Calculated properties

Within r2SCAN meta-GGA, B on the Si site complexed with a C-on-Si antisite defect (B$_\text{Si}$–C$_\text{Si}$) in 4H-silicon carbide (4H polytype, charge +1, C1 symmetry, local vibrational mode: the highest of 5 found about its light atoms, mainly a stretch of C-C) (remark: the structure may be metastable in r2SCAN; the structure changed as it relaxed; further local modes may be missing) is found to have a share of the mode's kinetic energy (on the defect's C) of 0.52, a share of the mode's kinetic energy (on a C 1.50 Å from the defect's C) of 0.40, a share of the mode's kinetic energy (on a C 1.64 Å from the defect's C) of 0.02 and an angle of the motion from the c axis (for the defect's C) of 62 degrees.

AlCl₃ on amorphous HfO₂ bearing 6.7 nm⁻² F (0.84 intact molecules per nm²) was studied in rev-vdW-DF2//r²SCAN+rVV10 (remark: not checked against measurements; one small patch, and a learned potential made the glass; the surface is metastable, as it has a lower form), where its adsorption energy (against half a free Al2Cl6 molecule) equals -1.32 eV.

Al randomly substituted for Mo in molybdenum [Im-3m, #229] (3.0 for every 100 atomic sites of the perfect crystal) was studied in LDA on PBEsol geometries, where its density of states at the Fermi level equals 0.56 states/(eV atom).

TiO$_2$ (anatase, 16 f.u.) with 2 of the Ti sites occupied by Bi and 1 of the O sites vacant (lowest in energy of the arrangements tried, relaxed to σ$_{ij}$ = 0, P-1 space group, ideal anatase frame with a ≤ b, one domain, fixed-strain response at 0 K) was studied in DFT-LDA (remark: the same calculation in r2SCAN+rVV10 missed its lab check; the anatase cell is partly reconstructed), where its mean static permittivity equals 38.0, its static permittivity along a equals 34.1, its static permittivity along b equals 48.1 and its static permittivity along c equals 31.8.

an isolated Cu adatom at the B-type step (triangular microfacet) on Au(111) was studied in RPBE, where its energy at the step's foot relative to the terrace equals -0.435 eV.

An O atom (neighbours Ga at 1.87 Å (which has 4 O), Zn at 1.90 Å (4 O), Zn at 1.96 Å (4 O), Zn at 1.98 Å (4 O)) in amorphous multicomponent oxide with In, Ga and Zn cations in a mole ratio of 1:3:2 (no defects, quench #1, broadening = 1 eV, energy calibrated to expt. ZnO peak) was studied in r²SCAN with a full core hole (remark: not checked against measurements; a learned potential made the glass), where its peak cross-section of the O K-edge absorption (1st of 3 peaks) equals 1.20 Mb, its peak cross-section of the O K-edge absorption (2nd of 3 peaks) equals 0.69 Mb and its peak cross-section of the O K-edge absorption (3rd of 3 peaks) equals 0.54 Mb.

Within B2GP-PLYP-D3(BJ)//ωB97X-D3(BJ), the gas-phase dissociative electron attachment e⁻ + C5F12 → n-C4F9⁻ + CF3 (parent molecule: perfluoropentane) (remark: not checked against measurements) is found to have a thermochemical threshold energy at 0 K of 1.72 eV.

a vacuum-separated HfO$_2$ (001) slab containing 6 cation planes and constructed from the non-centrosymmetric orthorhombic structure (space group Pca2_1) (c polar, 52 Å² 1×2 cell, 2 × (OH⁻ on the P+ surface, H⁺ on the P− surface), 2 Nd replacing Hf in the outermost cation layer at P−, 1 oxygen vacancy per cell) was studied in one-shot HSE06 on r²SCAN+rVV10 orbitals and geometries (remark: the same calculation in r2SCAN+rVV10 missed its lab check; the doped film is only metastable with the dopants in the middle), where its segregation energy from the film's middle (negative if favorable) equals -0.561 eV per Nd.

An O atom (bonded to 2 Ga and 1 Zn at 1.89 to 1.98 Å) in amorphous InGaZnO4 of low density (4.75 g/cm³) (defect-free, quenched sample 2) was studied in r²SCAN with semicore states (remark: such values missed their lab check; a learned potential made the glass), where its quadrupole coupling C_Q of ¹⁷O equals -4.44 MHz.

Within r²SCAN+rVV10, a surface N atom (bonded to 3 H and Al; donating 2 H bonds to N, donating an H bond to O; 0.1 Å below the adsorbate-free surface's top heavy atom) beside reacted HCOOH (split into CHO2 (with no bond to the surface) and H (on N)) on NH$_2$-terminated AlN(0001) with NH$_3$ replacing NH$_2$ on one in four of the top Al atoms (coverage = 1.00/nm2) (remark: the slab has an unscreened polarization field; other products may be lower) is found to have a shortest bond length N-H of 1.02 Å, a longest bond length N-H of 1.05 Å, a bond length N-Al of 1.91 Å, a shortest hydrogen-bond length from H to its acceptor (donated to N) of 1.79 Å and a hydrogen-bond length from H to its acceptor (donated to O) of 1.72 Å.

Within ωB97X-D3(BJ), the transition state of the gas-phase reaction Ru(C2H5)Cp(CO)2 + Si(OH)(NH2)3 → Ru(OSi(NH2)3)Cp(CO)2 + C2H6 (singlet path; second reactant: a molecular model of a silanol on nitride; surface modeled: silicon nitride) is found to have a H-C distance (forming bond) of 1.31 Å and a H-C Mayer bond order (forming bond) of 0.51.

An ordered monolayer of the carboxylic acid C7H6O2 (R-COOH → RCOO* + ½ H2, R = phenyl) on clean cobalt (0001) surface was studied in optB88-vdW on rev-vdW-DF2 geometries (remark: this kind of calculation missed its lab check), where its packing density with the lowest energy per molecule (out of 3.17, 3.81 and 4.76) equals 4.76 molecules/nm².

the reaction [Co(H$_2$O)$_6$]²⁺ + C$_6$H$_5$N$_3$ ⇌ [Co(C$_6$H$_5$N$_3$)(H$_2$O)$_5$]²⁺ + H$_2$O in aqueous solution (ligand, in any protonation state: benzotriazole) was studied in r²SCAN-D4/SMD//B3LYP-D4 with no outer waters (remark: the same calculation in ωB97M-V/SMD missed its lab check; the method's mean absolute error on like measurements is 8.8 log units), where its log10 of the binding constant at 25 °C equals 0.9.

wurtzite GaN doped with 41.7% Sc on the cation sites ((0001) film, -1% biaxial strain, one Ga$_{28}$Sc$_{20}$N$_{48}$ SQS, single-domain) was studied in r²SCAN+rVV10 (remark: not checked against measurements), where its piezoelectric constant e33 equals 1.59 C/m², its piezoelectric constant e31 equals -0.60 C/m², its piezoelectric constant e15 equals -0.30 C/m² and its piezoelectric constant e31,f of a clamped film equals -1.52 C/m².

Within PBEsol on HSE06 geometries, Cu on the Zr site (Cu$_\text{Zr}$) in baddeleyite (zirconium dioxide) (charge +1, spin 1, about C1 symmetry, nucleus: Zr with 7 O at 2.07 to 2.19 Å, 4.46 Å from the atom with the most spin) (remark: hardly checked against measurements for such a metal; a lower, rearranged state exists; the isotropic part lacks core polarization) is found to have an axial ⁹¹Zr hyperfine coupling b (A∥ = a + 2b) of -0.12 MHz.

Within r2SCAN meta-GGA, N_O in a stack of (001)-oriented m-HfO$_2$ between (001)-oriented TaN electrodes (mixed Hf/Ta site (2 Hf, 1 Ta), 2.1 Å from the electrode's outermost plane at interface 1, 7.5×10¹³ cm⁻²) (remark: one site in one model; includes a wider rearrangement of the stack; only its sign was checked against measurements) is found to have a shift of the electron barrier (positive if the effective work function rises) of -0.29 eV.

C$_2$H$_2$ adsorbed on the Ir (111) facet was studied in rev-vdW-DF2, where its zero-point energy change on adsorption equals 0.1 eV, its net Bader charge on the adsorbate equals -0.28 e, its work function change on adsorption (one adsorbate per 1.03 nm²) equals -0.47 eV and its highest harmonic wavenumber of the adsorbate equals 3044 cm-1.

rock salt Al0.75Sc0.25N with Lu on 4.17% of the cation sites (stress-free, one quasi-random Al34Sc12Lu2N48 cell) was studied in DFT-LDA (remark: not checked against measurements), where its lattice constant a equals 4.172 Å.

Within rev-vdW-DF2, hydrogen transfer from CH$_3$CHNCH$_3$* to the Sc/Si-terminated ScSi(010) surface (c < a < b axis convention) to give CH$_3$CNCH$_3$* and H* (remark: the program warned about an electronic state) is found to have a C-H distance in the transition state (breaking bond) of 1.76 Å, a magnitude of the transition state's imaginary frequency (rigid slab) of 733 cm-1, a net Bader charge on the adsorbate in the transition state of -1.19 e and a zero-point correction to the forward barrier of -0.13 eV.

Within RPBE//r²SCAN+rVV10, the etch reaction MgCl2(s) + HBr(g) → MgClBr(g) + HCl(g) of bulk MgCl2 [R-3m] (remark: only r2SCAN+rVV10 has a lab check's verdict) is found to have an overall reaction energy per atom removed of 1.44 eV.

Within TASK on r²SCAN geometries, P6_3mc ZnO with a substitutional F_O concentration of 5.9×10²⁰ cm⁻³ (1.39% of O sites) (regularly spaced neutral dopants, constrained to the pristine r2SCAN cell, no SO coupling) (remark: not checked against measurements) is found to have a Fermi level above the conduction band edge of 0.785 eV.

Within r²SCAN+rVV10, the reaction N-H* + SiH(NMe2)3 → N-Si(NMe2)3* + H2 (first ligand exchange) on β-Si$_3$N$_4$(0001) terminated with 6.0 NH$_2$ and 6.0 NH groups per nm² (periodic surface cell, 1.50 nm²) (remark: this method missed its lab check on barriers) is found to have an activation barrier (from the adsorbed state) of 1.96 eV, a transition-state energy (relative to the separated reactants) of 1.33 eV and a reverse barrier (from the adsorbed products) of 1.50 eV.

A germanium–silicon divacancy (V$_\text{Ge}$–V$_\text{Si}$) in zinc-blende Si$_{0.5}$Ge$_{0.5}$ (an ordered alloy, charge +1, spin 1/2, about Cs symmetry, nucleus: Ge with 4 Si at 2.38 to 2.44 Å, 5.97 Å from the atom with the most spin, mean of 2 alike) was studied in DD-PBE0 on HSE06 geometries (remark: the isotropic part lacks core polarization), where its isotropic ⁷³Ge hyperfine coupling a equals -8.54 MHz and its axial ⁷³Ge hyperfine coupling b (A∥ = a + 2b) equals -1.28 MHz.

Within B2GP-PLYP-D3(BJ)//ωB97X-D3(BJ), the gas-phase dissociative electron attachment e⁻ + MoCpH → MoCp + H⁻ (remark: not checked against measurements; a ground state's spin is unsure) is found to have a thermochemical threshold energy at 0 K of 2.67 eV.

the O-elimination step cyclo[C(CO)CHCHCHCH]* → cyclo[C(C)CHCHCHCH]* + O* on an Rh(211) slab was studied in harmonic transition-state theory on rev-vdW-DF2 (remark: this method missed its lab check on barriers), where its log10 of the forward rate constant in s⁻¹ (200 °C) equals 3.8, its log10 of the forward rate constant in s⁻¹ (300 °C) equals 5.4, its log10 of the forward rate constant in s⁻¹ (400 °C) equals 6.5, its log10 of the backward rate constant in s⁻¹ (300 °C, per site at unit coverages) equals 3.6 and its log10 of the reaction probability per collision from the gas (300 °C) equals 0.0.

the reaction COOH* → CO2* + H* on Si-terminated CoSi2(111) was studied in optB88-vdW//rev-vdW-DF2 (remark: the same calculation in rev-vdW-DF2 missed its lab check), where its activation barrier from the adsorbed reactant equals 1.01 eV.

Within RPBE//rev-vdW-DF2, the decomposition of adsorbed (CH₃)₂NNH₂ to adsorbed CH₃N(CH₃)NH and adsorbed H on the nitrogen-terminated (101̄1) face of ε-TaN is found to have an activation barrier from the adsorbed reactant of 0.44 eV and an energy of the transition state relative to the gas-phase reactant of -0.46 eV.

Within r²SCAN ΔSCF on r²SCAN+rVV10 geometries, a C atom (bonded to 2 H, C and Al, and to Ni of the surface) of intact adsorbed AlEt3 on bare NiSi (010) substrate (Pnma axes, b < a, c) (coverage = 0.89/nm2) (remark: not checked against measurements; the thin slab distorts; the surface is metastable, as it has a lower form; at best metastable, as a reacted form is lower) is found to have a core-level C 1s binding-energy shift (relative to C bonded to 2 H, C and Al in gaseous AlEt3, after adding the adsorbate-free surface's work function) of -0.97 eV, an initial-state part of the C 1s shift (relative to C bonded to 2 H, C and Al in gaseous AlEt3, after adding the adsorbate-free surface's work function) of 1.55 eV and a final-state (screening) part of the C 1s shift (relative to C bonded to 2 H, C and Al in gaseous AlEt3, after adding the adsorbate-free surface's work function) of -2.52 eV.

The reaction Al* + 3 F* + CH4(g) → Al vacancy + AlF2(CH3)(g) + HF(g) at a top Al atom (originally bonded to 3 O and 3 F) on surface-fluorinated α-Al$_2$O$_3$(0001), 15.3 F nm⁻² (1.37 nm^2 surface supercell) was studied in r²SCAN+rVV10 (remark: this method missed its lab check on which materials etch), where its overall reaction energy per atom removed equals 6.62 eV.

Within DD-RSH-CAM, Zn on the Si site (Zn$_\text{Si}$) in sinoite (disilicon dinitride oxide) is found to have a lowest stable charge of -2 e.

Within harmonic transition-state theory on r²SCAN+rVV10//rev-vdW-DF2, *AlCl₃F → *AlCl₃ + *F on the Al/Rh-terminated RhAl(110) facet (remark: the same calculation in rev-vdW-DF2 missed its lab check on barriers; only an estimate, as no saddle converged) is found to have a log10 of the forward rate constant in s⁻¹ (200 °C) of -0.5, a log10 of the forward rate constant in s⁻¹ (300 °C) of 1.9, a log10 of the forward rate constant in s⁻¹ (400 °C) of 3.5 and a log10 of the backward rate constant in s⁻¹ (300 °C, per site at unit coverages) of 6.3.

Vacancy-mediated Sn diffusion in ditantalum nitride [P-31m, #162] (Ta-site substitutional–vacancy pair, vacancy also on the Ta site) was studied in PBEsol on r²SCAN geometries (remark: not checked against measurements; the host rearranges differently round the pair and the lone vacancy), where its solute-vacancy binding energy (positive if they attract) equals 0.71 eV.